Calculated properties

| Crystal | Space group | Case | Theory | Calculated minimum vertical band gap [eV] |
|---|---|---|---|---|
| GeSi2N4 | P21/m | (010) surface, 7.4 Å film | HSE03 | 1.949 |